DFT results

r²SCAN+SOC gives tetragonal In2AsP [P-4m2] (remark: The undoped crystal's own electrons and holes change the coefficient by 10 μV/K or more up to 10¹⁸ per cm³ at 600 K and up to 10¹⁹ at 900 K, and the second set's often at heavier doping and lower temperature too. Those values hang on the gap, and on giving electrons and holes the same relaxation time. r2SCAN usually makes a gap too narrow. HSE06 gives these bands a gap of 0.81 eV) a undoped Seebeck coefficient (300 K) of -720 μV/K, a undoped Seebeck coefficient (600 K) of -337 μV/K and a undoped Seebeck coefficient (900 K) of -210 μV/K.
r²SCAN+SOC predicts that tetragonal AgCuIn2S4 [I-42m] (remark: The undoped crystal's own electrons and holes change the coefficient by 10 μV/K or more up to 10¹⁹ per cm³ at 600 K and up to 10²⁰ at 900 K, and the second set's often at heavier doping and lower temperature too. Those values, of which some even have their sign reversed, hang on the gap, and on giving electrons and holes the same relaxation time. r2SCAN usually makes a gap too narrow. HSE06 gives these bands a gap of 1.09 eV) has a undoped Seebeck coefficient (300 K) of -393 μV/K, a undoped Seebeck coefficient (600 K) of -190 μV/K and a undoped Seebeck coefficient (900 K) of -132 μV/K.
r²SCAN+SOC gives orthorhombic silver indium selenide (remark: The undoped crystal's own electrons and holes change the coefficient by 10 μV/K or more up to 10¹⁸ per cm³ at 600 K and up to 10¹⁹ at 900 K, and the second set's often at heavier doping and lower temperature too. Those values, of which some even have their sign reversed, hang on the gap, and on giving electrons and holes the same relaxation time. r2SCAN usually makes a gap too narrow. HSE06 gives these bands a gap of 0.99 eV) a undoped Seebeck coefficient (300 K) of -658 μV/K, a undoped Seebeck coefficient (600 K) of -347 μV/K and a undoped Seebeck coefficient (900 K) of -240 μV/K.
r²SCAN+SOC predicts that triclinic InSe3 [P1] (remark: The undoped crystal's own electrons and holes change the coefficient by 10 μV/K or more up to 10¹⁹ per cm³ at 900 K, and the second set's often at heavier doping and lower temperature too. Those values, of which some even have their sign reversed, hang on the gap, and on giving electrons and holes the same relaxation time. r2SCAN usually makes a gap too narrow. HSE06 gives these bands a gap of 1.37 eV) has a undoped Seebeck coefficient (600 K) of -511 μV/K and a undoped Seebeck coefficient (900 K) of -358 μV/K.
r²SCAN+SOC predicts that orthorhombic SrYCuTe3 [Cmcm] (remark: The undoped crystal's own electrons and holes change the coefficient by 10 μV/K or more up to 10¹⁹ per cm³ at 900 K, and the second set's often at heavier doping and lower temperature too. Those values hang on the gap, and on giving electrons and holes the same relaxation time. r2SCAN usually makes a gap too narrow. HSE06 gives these bands a gap of 0.97 eV) has a undoped Seebeck coefficient (a, 600 K) of -139 μV/K, a undoped Seebeck coefficient (a, 900 K) of -140 μV/K, a undoped Seebeck coefficient (b, 600 K) of -50 μV/K, a undoped Seebeck coefficient (b, 900 K) of -28 μV/K, a undoped Seebeck coefficient (c, 600 K) of 296 μV/K and a undoped Seebeck coefficient (c, 900 K) of 220 μV/K.
HSE06+SOC predicts that monoclinic BiSb3Te6 [Cm] has a undoped Seebeck coefficient (best conducting, 300 K) of -12 μV/K, a undoped Seebeck coefficient (best conducting, 600 K) of 7 μV/K, a undoped Seebeck coefficient (best conducting, 900 K) of 6 μV/K, a undoped Seebeck coefficient (second, 300 K) of 9 μV/K, a undoped Seebeck coefficient (second, 600 K) of 15 μV/K and a undoped Seebeck coefficient (second, 900 K) of 7 μV/K.
HSE06+SOC predicts that orthorhombic YCuHfS4 [Imma] has a undoped Seebeck coefficient (600 K) of -228 μV/K and a undoped Seebeck coefficient (900 K) of -170 μV/K.
HSE06+SOC gives orthorhombic CdZn4Te4Se [Imm2] a undoped Seebeck coefficient (900 K) of -636 μV/K.
r²SCAN+SOC gives TlC3H2S [P-1] a undoped Seebeck coefficient (900 K) of -372 μV/K.
HSE06+SOC gives stannite-type Cu2CdSnTe4 a undoped Seebeck coefficient (a, 300 K) of -314 μV/K, a undoped Seebeck coefficient (a, 600 K) of -190 μV/K, a undoped Seebeck coefficient (a, 900 K) of -127 μV/K, a undoped Seebeck coefficient (c, 300 K) of -268 μV/K, a undoped Seebeck coefficient (c, 600 K) of -136 μV/K and a undoped Seebeck coefficient (c, 900 K) of -69 μV/K.
r²SCAN+SOC gives orthorhombic SrYAgSe3 [Cmcm] a undoped Seebeck coefficient (900 K) of -134 μV/K.
HSE06+SOC predicts that triclinic BaAg2GeTe3S [P1] has a undoped Seebeck coefficient (300 K) of -122 μV/K, a undoped Seebeck coefficient (600 K) of -63 μV/K and a undoped Seebeck coefficient (900 K) of -47 μV/K.
HSE06+SOC gives HgCdS2 [Pmn21] a undoped Seebeck coefficient (900 K) of -528 μV/K.
r²SCAN+SOC gives orthorhombic Sr2SnTe3 [Immm] (remark: The undoped crystal's own electrons and holes change the coefficient by 10 μV/K or more up to 10¹⁸ per cm³ at 900 K, and the second set's often at heavier doping and lower temperature too. Those values hang on the gap, and on giving electrons and holes the same relaxation time. r2SCAN usually makes a gap too narrow. HSE06 gives these bands a gap of 1.56 eV) a undoped Seebeck coefficient (900 K) of -358 μV/K.
HSE06+SOC predicts that alpha-germanium monosulfide has a undoped Seebeck coefficient (900 K) of -439 μV/K.
r²SCAN+SOC predicts that orthorhombic Rb2Se3 [Cmc21] (remark: The undoped crystal's own electrons and holes change the coefficient by 10 μV/K or more up to 10¹⁹ per cm³ at 900 K, and the second set's often at heavier doping and lower temperature too. Those values, of which some even have their sign reversed, hang on the gap, and on giving electrons and holes the same relaxation time. r2SCAN usually makes a gap too narrow. HSE06 gives these bands a gap of 1.55 eV) has a undoped Seebeck coefficient (600 K) of -678 μV/K and a undoped Seebeck coefficient (900 K) of -512 μV/K.
r²SCAN+SOC predicts that orthorhombic antiperovskite Ca3AsN has a undoped Seebeck coefficient (600 K) of -132 μV/K and a undoped Seebeck coefficient (900 K) of -105 μV/K.
r²SCAN+SOC predicts that monoclinic Sc4GeTe4 [C2/m] (remark: The undoped crystal's own electrons and holes change the coefficient by 10 μV/K or more up to 10²⁰ per cm³ at 300 K, up to 10²⁰ at 600 K and up to 10²⁰ at 900 K, and the second set's often at heavier doping and lower temperature too. Those values, of which some even have their sign reversed, hang on the overlap, and on giving electrons and holes the same relaxation time. r2SCAN can close a real gap. HSE06 gives these bands no gap) has a undoped Seebeck coefficient (best conducting, 300 K) of -19 μV/K, a undoped Seebeck coefficient (best conducting, 600 K) of -42 μV/K, a undoped Seebeck coefficient (best conducting, 900 K) of -47 μV/K, a undoped Seebeck coefficient (second, 300 K) of -28 μV/K, a undoped Seebeck coefficient (second, 600 K) of -31 μV/K and a undoped Seebeck coefficient (second, 900 K) of -35 μV/K.
HSE06+SOC predicts that orthorhombic Ba5As2OS [Cmc21] has a undoped Seebeck coefficient (600 K) of -96 μV/K and a undoped Seebeck coefficient (900 K) of -142 μV/K.
r²SCAN+SOC predicts that orthorhombic zirconium diarsenide [Pnma] (remark: The undoped crystal's own electrons and holes change the coefficient by 10 μV/K or more up to 10²⁰ per cm³ at 300 K, up to 10²¹ at 600 K and up to 10²¹ at 900 K, and the second set's often at heavier doping and lower temperature too. Those values, of which some even have their sign reversed, hang on the overlap, and on giving electrons and holes the same relaxation time. r2SCAN can close a real gap. HSE06 gives these bands no gap) has a undoped Seebeck coefficient (300 K) of -14 μV/K, a undoped Seebeck coefficient (600 K) of -15 μV/K and a undoped Seebeck coefficient (900 K) of -13 μV/K.
HSE06+SOC predicts that monoclinic scandium(III) telluride [C2/m] has a undoped Seebeck coefficient (third, 300 K) of 30 μV/K, a undoped Seebeck coefficient (third, 600 K) of 0 μV/K and a undoped Seebeck coefficient (third, 900 K) of -9 μV/K.
r²SCAN+SOC predicts that hexagonal BaPt [P63/mmc] (remark: The undoped crystal's own electrons and holes change the coefficient by 10 μV/K or more up to 10²¹ per cm³ at 300 K, up to 10²¹ at 600 K and up to 10²¹ at 900 K, and the second set's often at heavier doping and lower temperature too. Those values, of which some even have their sign reversed, hang on the overlap, and on giving electrons and holes the same relaxation time. HSE06 gives these bands no gap) has a undoped Seebeck coefficient (300 K) of -10 μV/K, a undoped Seebeck coefficient (600 K) of -15 μV/K and a undoped Seebeck coefficient (900 K) of -15 μV/K.
r²SCAN+SOC predicts that orthorhombic YPdAs [Pnma] (remark: The undoped crystal's own electrons and holes change the coefficient by 10 μV/K or more up to 10¹⁹ per cm³ at 300 K, up to 10²⁰ at 600 K and up to 10²⁰ at 900 K, and the second set's often at heavier doping and lower temperature too. Those values, of which some even have their sign reversed, hang on the gap, and on giving electrons and holes the same relaxation time. r2SCAN can close a real gap. HSE06 gives these bands a gap of 0.02 eV) has a undoped Seebeck coefficient (300 K) of 7 μV/K, a undoped Seebeck coefficient (600 K) of -9 μV/K and a undoped Seebeck coefficient (900 K) of -19 μV/K.
HSE06+SOC predicts that orthorhombic Au3NbTe2Se2 [Cmm2] has a undoped Seebeck coefficient (900 K) of 600 μV/K.